We ran r2SCAN+rVV10//rev-vdW-DF2 on CH3NC(ads) → CH2NC(ads) + H(ads) on the Cu(111) surface (remark: not checked against measurements) and found that its reaction energy with each species adsorbed separately is 0.75 eV.
We ran RPBE//rev-vdW-DF2 on BH2(ads) → BH(ads) + H(ads) on the Ru(10-15) surface (remark: not checked against measurements) and found that its reaction energy with each species adsorbed separately is -0.20 eV.
We ran optB88-vdW//rev-vdW-DF2 on CCHCHO(ads) → CCHCO(ads) + H(ads) on the Ir(111) surface (remark: not checked against measurements) and found that its reaction energy with each species adsorbed separately is -0.04 eV.
When dissociation of adsorbed COH into adsorbed CO and an adsorbed H atom on Si-terminated MnP-type RhSi(011) (axes b < a < c) is calculated with RPBE//rev-vdW-DF2 (remark: not checked against measurements), the reaction energy with each species adsorbed separately is -1.42 eV.
We ran rev-vdW-DF2 on CH3NH2(ads) → CH2NH2(ads) + H(ads) on the Mo(111) surface (remark: not checked against measurements) and found that its reaction energy with each species adsorbed separately is -0.29 eV.
We ran rev-vdW-DF2 on the reaction Co(CH3C(O)CHC(CH2)O)(acac)2* → Co(acac)2* + CH3C(O)CHC(CH2)O* on Co/Si-terminated CoSi(100) (acac: acetylacetonate) (remark: this method puts whole depositions too far uphill) and found that its reaction energy with each species adsorbed separately is -0.40 eV.
We ran r2SCAN+rVV10 on the reaction Al-N + H2 → Al-H + H-N of one molecule with one Al-N bond in amorphous phase of AlN (arithmetic mean across 3 typical bonds) (remark: this method missed its lab check on reaction energies; a learned potential made the glass; the search is unsure in glasses with a metal; many such bonds gave no path; at some sites the attacked bond doesn't fully break; at some sites it includes a lasting rearrangement of the glass) and found that its energy of reaction from the separated gas molecule and glass, negative when energetically favored is 1.02 eV.
We ran r2SCAN+rVV10//rev-vdW-DF2 on *Mo(NH2)Br2 + *H → *Mo(NH2)Br + *HBr over Mo/N-terminated β-phase Mo2N(001) (remark: this method puts whole depositions too far uphill; the program warned about an electronic state) and found that its reaction energy with each species adsorbed separately is 1.86 eV.
We ran rev-vdW-DF2//r2SCAN+rVV10 on the etch step (*N)2(*NH)Si(NH2) + HF(g) + HF(g) → (*N)2(*NH)SiF + HF(g) + NH3(g) (HF replacing NH2, with a second HF as the proton's relay) on β-Si3N4(0001) terminated with 6.0 NH2/nm² and 6.0 NH/nm² (1.50 nm² slab cell) (remark: not checked against measurements) and found that its reaction energy ΔE = E(separated products) − E(separated reactants) is -0.94 eV, its reaction energy to the adsorbed products, referenced to the separated reactants, excluding desorption is -1.66 eV and its co-desorption energy of the two gaseous products is 0.72 eV.
We ran r2SCAN+rVV10 on the reaction O-H* + HfCl4 → O-HfCl3* + HCl at a full inhibitor layer of (dimethylamino)trimethylsilane (bound by SiMe3(NMe2) + H* → SiC3H9* + C2H7N; 2.8 per nm²) on Cu native-oxide surrogate, Cu2O(100) with 5.6 bridging OH per square nanometer (in-plane cell area 1.43 nm²) (remark: not checked against measurements; the separated products may be too high) and found that its net reaction energy with reactants and products at infinite separation is 1.53 eV.
We ran optB88-vdW//rev-vdW-DF2 on the reaction AlHI* → AlI* + H* on Al/Sc-terminated Al3Sc(111) (remark: this method puts whole depositions too far uphill) and found that its reaction energy with each species adsorbed separately is -0.11 eV.
We ran r2SCAN+rVV10//rev-vdW-DF2 on MoCl* + * → Mo* + Cl* on Si-terminated Mo3Si(110), with * a surface site (remark: this method puts whole depositions too far uphill) and found that its reaction energy with each species adsorbed separately is 1.00 eV.
When the reaction O-H* + SiH3(nBu) → O-SiH2(nBu)* + H2 (SiH3(nBu) = butylsilane) on methylated amorphous SiO2 as a model for SiOCH, with 2.8 Si–CH3 nm⁻² and 1.4 OH nm⁻² (in-plane cell area 1.45 nm²) is calculated with ωB97M-V//r2SCAN+rVV10 (remark: not checked against measurements; one patch of a glass that a learned potential made; the slab may have a lower form), the ΔE_rxn (separated reactants → adsorbed products) is -1.44 eV, the net reaction energy with reactants and products at infinite separation is -1.38 eV and the energy required to desorb the gaseous product is 0.06 eV.
We ran rev-vdW-DF2 on the reaction TiF4* + Si* → TiF3* + SiF* on Si-terminated C54-TiSi2(111) (remark: this method puts whole depositions too far uphill; the surface itself rearranges) and found that its reaction energy with each species adsorbed separately is -0.29 eV.
We ran r2SCAN+rVV10//rev-vdW-DF2 on the elementary step CH3CH* → CH3C* + H* at the Al/Ni-terminated (110) surface of NiAl (remark: not checked against measurements) and found that its reaction energy with each species adsorbed separately is -0.44 eV.
We ran optB88-vdW//rev-vdW-DF2 on the reaction Ti(CH3CH(CH3)O)3(NH)* → Ti(CH3CH(CH3)O)3* + NH* on N/Ti-terminated TiN(100) (remark: this method puts whole depositions too far uphill) and found that its reaction energy with each species adsorbed separately is 1.87 eV.